Computed values

cubic InAs [F-43m], Ta substituting for In; DD-RSH-CAM; distance from the Ta atom to its nearest neighbour, As (charge +2): 2.49 Å; displacement of the Ta atom from the lattice site (charge +2): 0.07 Å
ordered In0.75Al0.25As [P-43m], Ta substituting for In, an ordered alloy; DD-RSH-CAM; distance from the Ta atom to its nearest neighbour, As (charge +2): 2.49 Å; displacement of the Ta atom from the lattice site (charge +2): 0.02 Å
alpha-As2Te3 [C2/m], Ta substituting for As, on the 4i site with 6 Te neighbours at a mean 2.87 Å; HSE06 hybrid DFT (remark: this charge state isn't settled); distance from the Ta atom to its nearest neighbour, As (charge -3): 2.57 Å; displacement of the Ta atom from the lattice site (charge -3): 0.70 Å
CuAu-I Ga0.5Al0.5As, Ta substituting for Ga, an ordered alloy; r2SCAN meta-GGA; distance from the Ta atom to its nearest neighbour, As (charge +2): 2.49 Å; displacement of the Ta atom from the lattice site (charge +2): 0.03 Å; distance from the Ta atom to its nearest neighbour, As (charge +1): 2.51 Å; displacement of the Ta atom from the lattice site (charge +1): 0.02 Å; distance from the Ta atom to its nearest neighbour, As (charge 0): 2.54 Å; displacement of the Ta atom from the lattice site (charge 0): 0.02 Å